Calculated properties

formula  symmetry  theory  hyperbolic bandwidth [eV]  absorptive part ε<sub>2</sub> of the interband dielectric function averaged from 800 to 2500 nm
IrZn<sub>2</sub>  I4/mmm, No. 139  r2SCAN  0.00  12
Ca<sub>3</sub>Rh<sub>2</sub>  R-3, No. 148  r2SCAN  0.00  29
PtAu4  I4/m  r2SCAN  0.00  10
CaPt<sub>2</sub>Si<sub>2</sub>  I4/mmm, No. 139  r2SCAN  0.00  29
Y5GaAl4  P4/mmm  r2SCAN  0.00  21
Y<sub>2</sub>MgRh<sub>4</sub>Sn<sub>3</sub>  P-4m2, No. 115  r2SCAN  0.00  33
Zr<sub>3</sub>RhC  Cmcm, No. 63  r2SCAN  0.00  39
white tin (Sn)  -  r2SCAN  0.00  45